First-principles data

Q: What does r2SCAN meta-GGA give for ZnAl2Se4 [P-42m] (+1.5% uniaxial strain along [110], other dimensions held)?
A: The lowest optical phonon at the zone centre (negative if imaginary) is 87.84 cm⁻¹, the mean electronic relative permittivity is 5.659 and the long-wavelength refractive index (mean over directions) is 2.379.

Q: What does HSEsol give for Rb₂AuBr [Fm-3m]?
A: The computed band gap is 3.66 eV.

Task: estimate the r2SCAN meta-GGA result for Rb₂PbZn₂S₄ [C2/m].
Answer: hole mass (harmonic mean over directions) 1.135 m_e and highest zone-centre vibration of the computed cell 322.3 cm⁻¹

Q: What does r²SCAN+D3(BJ) give for NaCd₂GaSe₄ [I-42m]?
A: The static permittivity is 8.9.

Q: What does LDA (VWN) give for Ti₅Pd [Cmmm] (uniaxially strained by +2% along [100])?
A: The density of states within about 0.2 eV of the Fermi level is 1.476 states/eV per atom.

Task: estimate the DFT (PBEsol) result for AgCu₂PS₄ [Pmn2₁] (uniaxially strained by +0.8% along [010]) (remark: doubtful).
Answer: mean electronic relative permittivity 9.385 and long-wavelength refractive index (mean over directions) 3.063

Task: estimate the r2SCAN meta-GGA result for CaRuO₃ [Cmcm] (remark: doubtful: a missing or small moment may come from starting with too little spin, or none).
Answer: density of states within about 0.2 eV of the Fermi level 0.558 states/eV per atom

Q: What does HSE06 hybrid DFT give for ZrGaZn₂ [I4/mmm]?
A: The bulk modulus is 94 GPa.

Task: estimate the optB88-vdW result for La2LuAlS6 [R3].
Answer: hole mass (harmonic mean over directions) 0.522 m_e

Task: estimate the WC result for TaPd₂ [Immm] (biaxially strained by -0.75% in the (100) plane).
Answer: density of states within about 0.2 eV of the Fermi level 0.586 states/eV per atom and mean Fermi velocity 5.053 10⁵ m/s

Task: estimate the DFT-LDA result for LiBiS₂ [R-3m] (biaxially strained by -0.75% in the (0001) plane).
Answer: energy relative to the unstrained cell 0.927 meV/atom and mean in-plane stress, positive in tension -0.870 GPa

Q: What does PBE0-1/3 give for In₄P₃Sb [P3m1]?
A: The computed band gap is 1.19 eV.